When B39P40Si (space group P-4) is calculated with r2SCAN+rVV10, the magnetization M is 0.00 μB per atom.
When Cd3Mg2N4Na2Zr8 (space group P-3m1) is calculated with r2SCAN, the magnetization M is 0.00 μB per atom.
When BiGeNi5 (space group I4/mmm) is calculated with LDA, the magnetization M is 0.00 μB per atom.
We ran r2SCAN on Ni9Pt28 (space group R-3) (remark: the magnetic order is undecided) and found that its magnetization M is 0.33 μB per atom.
When Cu2HgS3SiTe (space group Cm) is calculated with HSE06, the magnetization M is 0.00 μB per atom.
We ran HSE06 on AuS2Tl (space group P42_12) and found that its magnetization M is 0.00 μB per atom.
We ran r2SCAN+U+rVV10 on Ni2O14Re2TeTi (space group P-31c) and found that its magnetization M is 0.00 μB per atom.
When ClFGa2La5Ni2Si4 (space group R3m) is calculated with r2SCAN+rVV10, the magnetization M is 0.00 μB per atom.
When Al5LiN4O2 (space group Pmc2_1) is calculated with r2SCAN, the magnetization M is 0.00 μB per atom.
When Ca11Co8CuGe12O48 (space group C2) is calculated with r2SCAN+U, the magnetization M is 0.00 μB per atom.
We ran r2SCAN on AsGeSiTeZr2 (space group P4/nmm) and found that its magnetization M is 0.00 μB per atom.
We ran r2SCAN on MnPd2 (space group Pnma) and found that its magnetization M is 0.00 μB per atom.